Calculated properties

HoRh(100) (Pm-3m) grown on ZrO<sub>2</sub>(11-1) (P2<sub>1</sub>/c) was studied in r2SCAN+rVV10 (remark: this method failed a lab check: work of separation), where its work of separation per unit area equals 1.98 J m⁻².
BN(0001) (P6<sub>3</sub>/mmc) grown on AcOCl(001) (P4/nmm) was studied in r2SCAN+rVV10, where its work of separation per unit area equals 0.256 J m⁻², its minimum distance across the interface d<sub>min</sub> equals 3.25 Å and its interfacial dipole equals -0.217 eV.
Within r2SCAN+rVV10, HfRu(111) (Pm-3m) grown on CdF<sub>2</sub>(111) (Fm-3m) (remark: this method failed a lab check: work of separation) is found to have a work of separation per unit area of 1.98 J m⁻².
KTaO<sub>3</sub>(110) (Pm-3m) grown on CaSnO<sub>3</sub>(001) (Pnma), lattice match 2 was studied in r2SCAN+rVV10, where its work of separation per unit area equals 2.88 J m⁻², its minimum distance across the interface d<sub>min</sub> equals 2.00 Å and its interfacial dipole equals 0.197 eV.
Cs(110) (Im-3m) grown on ThIr<sub>5</sub>(10-10) (P6/mmm), lattice match 2 was studied in r2SCAN+rVV10, where its work of separation per unit area equals 1.39 J m⁻², its minimum distance across the interface d<sub>min</sub> equals 3.29 Å and its work function difference (Cs minus ThIr<sub>5</sub>) equals -3.51 eV.
Within r2SCAN+rVV10, PbF<sub>2</sub>(111) (Fm-3m) grown on RbHoS<sub>2</sub>(0001) (R-3m) is found to have a work of separation per unit area of 0.229 J m⁻², a minimum distance across the interface d<sub>min</sub> of 3.11 Å and an interfacial dipole of 0.863 eV.
SrWO<sub>4</sub>(001) (I4<sub>1</sub>/a) grown on Bi<sub>2</sub>TeO<sub>6</sub>(010) (Cmce) was studied in r2SCAN+rVV10, where its work of separation per unit area equals 1.10 J m⁻², its minimum distance across the interface d<sub>min</sub> equals 2.37 Å and its interfacial dipole equals -1.06 eV.
SrO(100) (Fm-3m) grown on GaS(0001) (P6<sub>3</sub>/mmc) was studied in r2SCAN+rVV10, where its work of separation per unit area equals 0.315 J m⁻², its minimum distance across the interface d<sub>min</sub> equals 3.30 Å and its interfacial dipole equals -0.359 eV.
Fm-3m Au(100) on Cmcm ZrSi2(010) was studied in r2SCAN+rVV10, where its work of separation per unit area equals 2.94 J m⁻², its minimum distance across the interface d<sub>min</sub> equals 2.42 Å and its work function difference (Au minus ZrSi<sub>2</sub>) equals 0.911 eV.
Within r2SCAN+rVV10, Ta(110) deposited on ZrO<sub>2</sub>(210) (polar orthorhombic hafnia structure) (remark: this method failed a lab check: a work of adhesion's change between two substrates) is found to have an interface separation energy of 1.84 J m⁻², a work of adhesion (capped at twice the metal surface energy) of 1.84 J m⁻² and a contact angle θ of 111 °.
Within r2SCAN+rVV10, NaF(100) (Fm-3m) grown on PbTiO<sub>3</sub>(100) (Pm-3m) is found to have a work of separation per unit area of 0.650 J m⁻², a minimum distance across the interface d<sub>min</sub> of 2.12 Å and an interfacial dipole of -1.16 eV.
Within r2SCAN+rVV10, SrO(100) (Fm-3m) grown on ScTaO<sub>4</sub>(110) (P2/c) is found to have a work of separation per unit area of 0.924 J m⁻², a minimum distance across the interface d<sub>min</sub> of 1.92 Å and an interfacial dipole of -1.38 eV.
Within r2SCAN+rVV10, CaF<sub>2</sub>(110) (Fm-3m) grown on NdGaO<sub>3</sub>(001) (Pnma), lattice match 2 is found to have a work of separation per unit area of 1.43 J m⁻², a minimum distance across the interface d<sub>min</sub> of 2.25 Å and an interfacial dipole of -2.43 eV.
Within r2SCAN+rVV10, Im-3m K(110) on P63/mmc WB2(0001) is found to have a work of separation per unit area of 1.66 J m⁻², a minimum distance across the interface d<sub>min</sub> of 2.87 Å and a work function difference (K minus WB<sub>2</sub>) of -4.02 eV.
Cu(111) (Fm-3m) grown on NbN(100) (Fm-3m) was studied in r2SCAN+rVV10, where its work of separation per unit area equals 2.01 J m⁻², its minimum distance across the interface d<sub>min</sub> equals 2.15 Å and its work function difference (Cu minus NbN) equals 1.62 eV.
AlGa<sub>3</sub>N<sub>4</sub>(010) (Cm) [wurtzite (11-20)] grown on SiGe(110) (F-43m) was studied in r2SCAN+rVV10, where its work of separation per unit area equals 2.14 J m⁻², its minimum distance across the interface d<sub>min</sub> equals 1.80 Å and its interfacial dipole equals -0.688 eV.
Ag<sub>2</sub>SiS<sub>3</sub>(001) (P2<sub>1</sub>/c) grown on ZrO<sub>2</sub>(11-1) (P2<sub>1</sub>/c) was studied in r2SCAN+rVV10, where its work of separation per unit area equals 0.441 J m⁻², its minimum distance across the interface d<sub>min</sub> equals 2.28 Å and its interfacial dipole equals 0.560 eV.
Within r2SCAN+rVV10, CuAlTe<sub>2</sub>(001) (I-42d) grown on CdS(100) (F-43m), lattice match 2 is found to have a work of separation per unit area of 2.00 J m⁻², a minimum distance across the interface d<sub>min</sub> of 2.28 Å and an interfacial dipole of -0.318 eV.
Within r2SCAN+rVV10, NaCl(110) (Fm-3m) grown on AgAlO<sub>2</sub>(10-10) (P6<sub>3</sub>/mmc) is found to have a work of separation per unit area of 0.376 J m⁻², a minimum distance across the interface d<sub>min</sub> of 2.34 Å and an interfacial dipole of -1.28 eV.
W(110) (Im-3m) grown on Mo<sub>2</sub>N(101) (I4<sub>1</sub>/amd) was studied in r2SCAN+rVV10, where its work of separation per unit area equals 5.35 J m⁻², its minimum distance across the interface d<sub>min</sub> equals 2.44 Å and its work function difference (W minus Mo<sub>2</sub>N) equals 1.31 eV.
La<sub>2</sub>O<sub>3</sub>(01-11) (P-3m1) grown on MgTe<sub>2</sub>O<sub>5</sub>(010) (Pbcn) was studied in r2SCAN+rVV10, where its work of separation per unit area equals 1.04 J m⁻², its minimum distance across the interface d<sub>min</sub> equals 2.03 Å and its interfacial dipole equals -1.68 eV.
CaWO<sub>4</sub>(101) (I4<sub>1</sub>/a) grown on GaN(10-10) (P6<sub>3</sub>mc) was studied in r2SCAN+rVV10, where its work of separation per unit area equals 0.946 J m⁻², its minimum distance across the interface d<sub>min</sub> equals 1.94 Å and its interfacial dipole equals -1.48 eV.
LiTaO<sub>3</sub>(11-20) (R3c) grown on GeO<sub>2</sub>(100) (P4<sub>2</sub>/mnm) was studied in r2SCAN+rVV10, where its work of separation per unit area equals 2.58 J m⁻², its minimum distance across the interface d<sub>min</sub> equals 1.86 Å and its interfacial dipole equals -2.16 eV.
BaF<sub>2</sub>(110) (Fm-3m) grown on HfO<sub>2</sub>(100) (P4<sub>2</sub>/nmc) was studied in r2SCAN+rVV10, where its work of separation per unit area equals 1.03 J m⁻², its minimum distance across the interface d<sub>min</sub> equals 2.06 Å and its interfacial dipole equals -0.902 eV.
Within r2SCAN+rVV10, BaZrO<sub>3</sub>(110) (Pm-3m) grown on BaBiO<sub>3</sub>(10-1) (C2/m) is found to have a work of separation per unit area of 2.29 J m⁻², a minimum distance across the interface d<sub>min</sub> of 2.06 Å and an interfacial dipole of -0.235 eV.
ZnF<sub>2</sub>(100) (P4<sub>2</sub>/mnm) grown on HfSiO<sub>4</sub>(110) (I4<sub>1</sub>/amd), lattice match 2 was studied in r2SCAN+rVV10, where its work of separation per unit area equals 2.02 J m⁻², its minimum distance across the interface d<sub>min</sub> equals 1.96 Å and its interfacial dipole equals -0.175 eV.
Within r2SCAN+rVV10, Au(111) (Fm-3m) grown on GaBO<sub>3</sub>(10-11) (R-3c) (remark: this method failed a lab check: work of separation) is found to have a work of separation per unit area of 0.475 J m⁻².
Au(111) (Fm-3m) grown on CuAlS<sub>2</sub>(101) (I-42d) was studied in r2SCAN+rVV10 (remark: this method failed a lab check: work of separation), where its work of separation per unit area equals 1.05 J m⁻².
Within r2SCAN+rVV10, Ag(111) (Fm-3m) grown on TaO<sub>2</sub>(101) (P4<sub>2</sub>/mnm), lattice match 2 is found to have a work of separation per unit area of 1.35 J m⁻², a minimum distance across the interface d<sub>min</sub> of 2.46 Å and a work function difference (Ag minus TaO<sub>2</sub>) of 1.13 eV.
Within r2SCAN+rVV10, SrSe(100) (Fm-3m) grown on CaMg<sub>2</sub>As<sub>2</sub>(0001) (P-3m1) is found to have a work of separation per unit area of 0.570 J m⁻², a minimum distance across the interface d<sub>min</sub> of 2.74 Å and an interfacial dipole of -0.551 eV.
Nb(110) deposited on HfN(110) (rock salt type) was studied in r2SCAN+rVV10, where its interface separation energy equals 3.80 J m⁻², its work of adhesion (capped at twice the metal surface energy) equals 3.80 J m⁻², its contact angle θ equals 57.7 ° and its equilibrium interface separation d<sub>eq</sub> equals 1.99 Å.
Rh(111) deposited on ZnO(11−20) (wurtzite type) was studied in r2SCAN+rVV10 (remark: this method failed a lab check: a work of adhesion's change between two substrates), where its interface separation energy equals 1.73 J m⁻², its work of adhesion (capped at twice the metal surface energy) equals 1.73 J m⁻² and its contact angle θ equals 111 °.